DFT results

Task: estimate the r²SCAN result for Co4NbTaB4 (space group Cmmm).
Answer: ρ_calc 9.654 g/cm^3, ⟨d_NN⟩ 2.069 Å, cell length a 4.751 Å, unit-cell edge length b 8.428 Å, lattice parameter c 4.749 Å and average distance from Nb to its 16 nearest neighbors 2.621 Å

Task: estimate the r²SCAN result for La2CaBaO5 (space group Immm).
Answer: ρ_calc 5.715 g/cm^3, ⟨d_NN⟩ 2.353 Å, cell length a 4.198 Å, unit-cell edge length b 6.099 Å, lattice parameter c 12.14 Å and avg. NN distance at the Ca site (2 neighbors) 2.099 Å

Q: What does r²SCAN give for Ag3Ta (space group P-6m2)?
A: The ρ_calc is 12.02 g/cm^3, the ⟨d_NN⟩ is 2.880 Å, the cell length a is 2.880 Å, the lattice parameter c is 9.706 Å and the avg. NN distance at the Ag site (12 neighbors) is 2.909 Å.

Q: What does r²SCAN give for In2Ni4ScLa (space group P-6m2)?
A: The ρ_calc is 7.594 g/cm^3, the ⟨d_NN⟩ is 2.621 Å, the cell length a is 4.383 Å, the lattice parameter c is 8.520 Å and the avg. NN distance at the Sc site (14 neighbors) is 2.934 Å.